CaF2-type cobalt disilicide by DFT (r2SCAN) (remark: without LO-TO splitting) => highest zone-center phonon 348 cm⁻¹